First-principles data

Compound, Symmetry, System, Theory, Remark, Result
Sc3C2Br, "P-3m1, No. 164", cell parameters taken from Sc3C2Cl, TASK, doubtful, hole effective mass (harmonic mean over directions) 0.722 m_0
B2NP, "P-6m2, No. 187", under 1.5 GPa, vdW-DF, -, hole effective mass (harmonic mean over directions) 0.155 m_0
InGaTe2, -, sheet, WC, doubtful, hole effective mass (harmonic mean over directions) 0.236 m_0
CuSbI4, P2/m, -, PBEsol+D3, doubtful, hole effective mass (harmonic mean over directions) 1.000 m_0
ordered Ga0.5Al0.5N, "P3m1, No. 156", +0.8% isotropic strain within the (0001) plane, DFT-PBEsol, -, hole effective mass (harmonic mean over directions) 0.682 m_0; strain energy 1.821 meV/atom; mean in-plane normal stress in the tension-positive convention 3.435 GPa
Sb4S4BrI3, "Pm, No. 6", +1% uniaxial strain parallel to [001], PBE+D3, -, hole effective mass (harmonic mean over directions) 1.003 m_0
ZnCd2SeTe2, "Imm2, No. 44", +2% isotropic strain within the (100) plane, DFT-PBEsol, doubtful: the gap is so narrow that the bands may be inverted, hole effective mass (harmonic mean over directions) 0.093 m_0
ordered Ga0.8Al0.2P, "I-4m2, No. 119", -, DFT-PBEsol, -, hole effective mass (harmonic mean over directions) 0.222 m_0
ordered W0.5Mo0.5O3, "Fm-3m, No. 225", -1.2% isotropic strain within the (001) plane, DFT-PBEsol, doubtful: the gap is so narrow that the bands may be inverted, hole effective mass (harmonic mean over directions) 1.665 m_0
SnGeSi2O8, "P1, No. 1", +0.75% uniaxial strain parallel to [001], GLLB-SC, doubtful, hole effective mass (harmonic mean over directions) 3.273 m_0
double perovskite WMgSr2O6, "I4/m, No. 87", -, revPBE+SOC, doubtful, hole effective mass (harmonic mean over directions) 2.035 m_0
Sc2O2S, "P63/mmc, No. 194", +1.5% uniaxial strain parallel to [1-100], DFT-PBEsol, -, hole effective mass (harmonic mean over directions) 0.804 m_0; strain energy 1.458 meV/atom; σ_uniaxial (tensile > 0) 2.502 GPa
Zn7S5Se2, "I-4m2, No. 119", -, DFT-PBEsol, -, hole effective mass (harmonic mean over directions) 0.349 m_0
SnSrO3, "Imma, No. 74", -, DFT-PBEsol, doubtful, hole effective mass (harmonic mean over directions) 1.651 m_0
GeIn3SbS7, "P3m1, No. 156", -, DFT-r2SCAN, -, hole effective mass (harmonic mean over directions) 0.559 m_0
ZrO2, P42/nmc, "-3.6% biaxial strain in the (110) plane, other dimensions held", revPBE, doubtful, hole effective mass (harmonic mean over directions) 1.057 m_0